First-principles data

According to vdW-DF-cx, Sc2AlBi3 (space group P-6m2) (on the lattice of Sc2AlSb3) has a density of states within about 0.2 eV of the Fermi level of 0.293 states/eV per atom.
At the MS2 level, V3BiSb (space group R-3m) (+0.5% biaxial strain in the (0001) plane) shows a density of states within about 0.2 eV of the Fermi level of 0.979 states/eV per atom.
According to GFN1-xTB (tight binding), monoclinic SnSi$_{5}$C$_{2}$ (space group Cm) (-1.5% biaxial strain in the (001) plane) has a density of states within about 0.2 eV of the Fermi level of 0.271 states/eV per atom and a mean in-plane stress, positive in tension of -1.612 GPa.
At the WC level, orthorhombic Ti$_{2}$SiGe (space group Pmma) shows a density of states within about 0.2 eV of the Fermi level of 0.531 states/eV per atom.
At the r²SCAN level, L12 Pt$_{3}$Zn (space group Pm-3m) shows a density of states within about 0.2 eV of the Fermi level of 0.835 states/eV per atom, a mean Fermi velocity of 4.629 10⁵ m/s, a shear modulus (Hill average) of 75.17 GPa, a Young's modulus (Hill average) of 203.8 GPa, an elastic constant C11 of 300.4 GPa and an elastic constant C12 of 202.6 GPa.
According to GGA-PBEsol, HfSn (space group R-3m) has a density of states within about 0.2 eV of the Fermi level of 0.729 states/eV per atom and an energy relative to the P213 structure of 118.6 meV/atom.
At the GGA-PBE level, cubic CaY (space group Pm-3m) (-3% uniaxial strain along [110]) shows a density of states within about 0.2 eV of the Fermi level of 1.712 states/eV per atom, a mean Fermi velocity of 2.275 10⁵ m/s, an energy relative to the unstrained cell of 2.303 meV/atom and a uniaxial stress, positive in tension of -0.731 GPa.
According to r²SCAN, hexagonal NiAgSn$_{2}$Al$_{2}$ (space group P-6m2) (on the lattice of SbAgSn2Al2) (remark: doubtful) has a density of states within about 0.2 eV of the Fermi level of 0.529 states/eV per atom.